Calculated properties

According to DFT (PBEsol), H diffusion within the Σ5 symmetric tilt grain boundary with (210) boundary plane and [001] tilt axis in fcc Ir (remark: the same calculation in r2SCAN missed its lab check) has a sum of migration energy along [001] and any defect formation energy of 0.52 eV, a sum of migration energy along [1-20] and any defect formation energy of 0.60 eV, a change in diffusion activation energy from bulk to boundary (direction of lowest activation energy) of 0.09 eV and an activation energy in the easiest direction minus the bulk value, plus the segregation energy of -0.79 eV.
At the r2SCAN with semicore states level, an In atom (bonded to 5 O at 2.10 to 2.21 Å) in amorphous In-Zn oxide (In:Zn = 5:1) (defect-free, quenched sample 6) (remark: such values missed their lab check, which had only other elements; a learned potential made the glass) shows an indium-115 quadrupolar coupling C_Q of 150 MHz.
At the PBEsol ΔSCF on r2SCAN geometries level, Mg on Hf's site next to Ti on Hf's site in monoclinic HfO2 (P21/c) (charge -2, atom: Ti with 7 O at 1.80 to 2.37 Å, part of the defect) (remark: such values missed their lab check, which had only other elements) shows a Ti 2p binding energy minus that of titanium substituting for hafnium in charge state 0 of -0.58 eV.
At the r2SCAN+rVV10 level, a shorted capacitor of wurtzite Al0.67Sc0.33N (0001) on W(110) and under Al(111) (8 cation planes thick, ordered alloy with zigzag chains of the rarer cation, bcc W and fcc Al strained to fit the film, abrupt single-domain model, polarized toward the top interface, at the interface that the polarization points away from) (remark: not checked against measurements) shows an interfacial Sc–W contact density (Sc in the film, W in the electrode) of 15.7 per nm², a minimum distance between Sc in the film and W in the electrode of 2.70 Å and a mean contact distance between the film's scandium and the electrode's tungsten atoms of 3.30 Å.
According to RPBE//r2SCAN+rVV10, the etch step *Ga + *OH + HF(g) + NH3(g) → *Ga-F + H2O(g) + NH3(g) (HF turning OH into H2O, with NH3 as the proton's relay) on GaN(0001) with a mixed termination of 75% Ga–OH and 25% Ga–H2O (cell area 1.05 nm²) (remark: not checked against measurements; a barrierless path may exist; a higher saddle may lie on the way; the polar slab has an unscreened field; the saddle covers only a later part of the step; the saddle covers only part of the step; the saddle may be that of another motion; the surface is metastable, as it has a lower form) has a reverse activation energy from an intermediate of 0.24 eV.
According to DD-RSH-CAM, bromine substituting for oxygen in rhombohedral YOF (remark: the carriers may be the host's own; this method missed its lab check on levels) has an E_ZPL (hole capture, initial charge 0) of 6.82 eV, a Franck-Condon shift dFC for capture of a hole by a center of charge 0 of 1.24 eV, a mean phonon energy Eph for capture of a hole by the 0 charge state of 60 meV, a lower bound on the electron–phonon coupling strength (Huang–Rhys S) for hole capture at defect charge 0 of 20.7, a classical hole capture barrier from the configuration coordinate diagram (initial charge 0) of 6.28 eV and a peak emission energy Eem for hole capture at charge 0 (if radiative) of 5.58 eV.
At the harmonic transition-state theory on RPBE//rev-vdW-DF2 level, Cl elimination from adsorbed SiHCl3 to adsorbed SiHCl2 on Si-terminated IrSi(011) (lattice axes b < a < c) carrying 5.1 F/nm² (A = 1.57 nm²) (remark: the saddle has no imaginary mode on a rigid slab; the saddle is mainly another motion than the bond's breaking; the reactant is unbound in this method, so this means little) shows a log10 kf(200 °C) in s⁻¹ of -5.9, a log10 kf(300 °C) in s⁻¹ of -2.9 and a log10 kf(400 °C) in s⁻¹ of -0.8.
At the r2SCAN meta-GGA level, interstitial gold diffusion in NbSi2 (niobium silicide) (#180) shows a gold Bader net charge in the minimum-energy state of -2.46 e, a magnetic moment of Au in the lowest-energy state of 0 Bohr magnetons, a relaxation volume Ω_rel of the lowest-energy state of 27.4 Å^3, a d_min(Au-Si) in the lowest-energy configuration of 2.27 Å and a d_min(Au-Nb) in the lowest-energy configuration of 2.75 Å.
According to DD-PBE0, interstitial O in amorphous Ga-Zn oxide (Ga:Zn = 2:1) (mean over sites) (remark: a learned potential made the glass; not checked against measurements; it may sooner change its charge at most sites; a lower hop is often missed) has a lowest single-hop barrier (charge 0, the O-O bond passes to another pair of O) of 1.51 eV.
At the r2SCAN meta-GGA level, a free-standing 2.84 nm thick (10-10) film of Ni2Al3 (P-3m1) (25 atomic layers, both faces Al-terminated, 300 K, current along [1-210], by projection on atomic spheres) shows a layer-resolved ballistic conductance fraction (layer 13 from the top, Al plane) of 0.6 %.
According to TASK, C_O-H complex near the a-HfO2/a-In3GaZn2O8 interface (2.5 Å into the a-In3GaZn2O8 from interface 1) (remark: one site in one model; a metastable level in HSE06; the glass itself may hold the carrier; the passivant doesn't stay bonded at the defect; includes a wider rearrangement of the stack; its depth differs with its charge; the same calculation in HSE06 missed its lab check) has a defect level (+4/+3) above EV of a-In3GaZn2O8 of 1.20 eV.
According to DD-PBE0, V_O defect in amorphous In-Ga-Sn oxide, In/Ga/Sn = 1/1/1 (average over sites) (remark: a learned potential made the glass; leaves out levels buried in the valence band, so may be too shallow; some of its traps are shallow in r2SCAN, and may ionise in a larger cell) has a filled KS defect level referenced to the conduction-band minimum, charge 0 of -2.07 eV.